First-principles data

| Crystal | Symmetry | Case | Theory | Remark | Result | lab value |
|---|---|---|---|---|---|---|
| tetragonal BiAu5Mg | P4/mmm, No. 123 | Li_Au (12-fold site), sublattice concentration 1/20 | HISS | - | density of states within about 0.4 eV of the Fermi energy 0.289 states/eV per atom | - |
| triclinic SiO2 | P1, No. 1 | - | SevenNet-0 (machine-learned potential) | - | heat of formation -2.81 eV atom⁻¹ | SiO2 (alpha quartz, P3121): formation enthalpy = -910.94 kJ/mol |
| V4O9N | P1 | middle pair | OFR2 | doubtful: it includes the strain energy of another functional's geometry | E_int of the pair (< 0 for attraction) -3.148 eV | - |
| PbAt2 | P63mc | sheet, 2 layers | rVV10 | - | EA 4.18 eV | - |
| tetragonal Ta2ZrC3(001) | I4/mmm, No. 139 | 6.8 Å thick layer | DFT-PBEsol | - | vacuum work function 3.64 eV | - |
| RuNi3Si8 | Fmmm | As substituting for Si, 1 in 16 | optB88-vdW | - | density of states within about 0.4 eV of the Fermi energy 0.221 states/eV per atom | - |
| ordered Hg0.75Zn0.25S | - | (010)-oriented film, thickness: approx. 8 Å, indexing: ordered cell | BEEF-vdW | - | EA 4.87 eV | - |
| tetragonal HgFr2F2Cl2 | I4/mmm, No. 139 | - | DFT-HSE06 | - | calculated band gap 3.72 eV | - |
| rhombohedral In3MgSr4 | R-3m, No. 166 | - | DFT-PBEsol | - | mean atomic volume 32.5 Å³/atom | - |
| hexagonal In3Ca | P6_3/mmc, No. 194 | neutral B_i, 24-atom supercell | DFT-r2SCAN | - | density of states within about 0.4 eV of the Fermi energy 0.449 states/eV per atom | - |
| orthorhombic InRh2P(100) | Pmmn, No. 59 | 3.5 Å thick layer | DFT-HSE06 | doubtful | vacuum work function 4.54 eV | - |
| rhombohedral Pd2Te3(10-11) | R-3c, No. 167 | 5.8 Å thick layer | HISS | - | vacuum work function 5.12 eV | - |
| monoclinic TaTiO4(010) | P2/c, No. 13 | 5.6 Å thick layer | r2SCAN+D3(BJ)-ATM | - | valence band maximum below the vacuum level 4.31 eV | - |
| tetragonal Rh5Ru4(100) | I4/mmm, No. 139 | 8.0 Å thick layer | DFT-HSE06 | doubtful: it includes the strain energy of another functional's geometry | surface energy per unit area 2.78 J m⁻² | - |
| orthorhombic ordered Cs0.5Rb0.5KLu2P2O | Amm2, No. 38 | - | MACE-MPA-0 (machine-learned potential) | - | transverse acoustic velocity v_T in polycrystalline form 1.853 km/s; Θ_D (elastic) 206.7 K | - |
| trigonal Ti2N | P-3m1, No. 164 | Se_N, sublattice concentration 1/9 | OFR2 | - | density of states within about 0.4 eV of the Fermi energy 0.730 states/eV per atom | - |
| hexagonal IrY4Si7 | P-6m2, No. 187 | middle impurity pair | DFT-r2SCAN | - | a 8.105 Å; unit-cell parameter c 8.073 Å; minimum Ir–Ir separation 4.037 Å | - |
| HfZrV2Se8 | C2/m | - | HSE12s | - | magnetic moment 0.24 μB/atom | - |
| PdPt2F9 | P321 | - | PBEsol+DMFT | - | maximum long-time d-shell magnetic moment in the paramagnetic phase 1.625 Bohr magnetons; maximum instantaneous local moment of a d shell 1.800 Bohr magnetons; quasiparticle mass enhancement factor m*/m_b 1.995 | - |
| tetragonal ZrNi2Ge2 | I4/mmm, No. 139 | - | HSE12s | - | density of states within about 0.2 eV of the Fermi energy 0.356 states/eV per atom | - |
| Bi2SSe2 | Cm | - | PET-OMat-S+D3(BJ) (machine-learned potential) | - | mean atomic volume 27.4 Å³/atom | - |
| tetragonal Ga3NiSr | I4mm, No. 107 | Si_Ga (6-fold site), x_Si = 16.7% | DFT-r2SCAN | - | density of states within about 0.4 eV of the Fermi energy 0.440 states/eV per atom | - |
| Ba2CdAsBi | Cmc21 | Ge substituting for As, 1 in 6 | AM05 | doubtful: it includes the strain energy of another functional's geometry | substitution energy E_sub 1.55 eV | - |
| monoclinic Sn2Au3Pd2(100) | C2/m, No. 12 | 13.8 Å thick layer | PET-OMat-S (machine-learned potential) | - | surface energy per unit area 0.78 J m⁻² | - |
| Pb3SSeTe | C2/m | (100) surface, 19.5 Å film | DFT-PBEsol | - | surface energy per unit area 0.40 J m⁻² | - |
| AuNiBi | F-43m | - | DFT-r2SCAN | - | a 6.194 Å | - |
| orthorhombic CdNaAs(001) | Pnma, No. 62 | 8.0 Å thick layer | HISS | - | calculated band gap 0.86 eV | - |
| trigonal MnLiKCl6 | P312, No. 149 | - | PET-OMat-S (machine-learned potential) | - | min. optical phonon freq. at Γ (imag. as negative) 49.65 1/cm | - |
| Ti5MoC6 | C2/m | (010) surface, 4.6 Å film | DFT-r2SCAN | - | calculated band gap 0.00 eV | - |
| MnN | I4/m | (110) surface, 10.5 Å film | DFT-HSE06 | - | calculated band gap 0.00 eV | - |
| tetragonal SnCaS2 | P4/nmm, No. 129 | - | DFT-PBEsol | - | mean atomic volume 23.2 Å³/atom | - |
| tetragonal ordered BeS0.5Se0.5 | I-42d, No. 122 | As_S, sublattice concentration 1/8 | SOGGA11 | doubtful | net spin magnetic moment per cell 0.329 Bohr magnetons; max. atomic spin moment m_s 0.081 Bohr magnetons | - |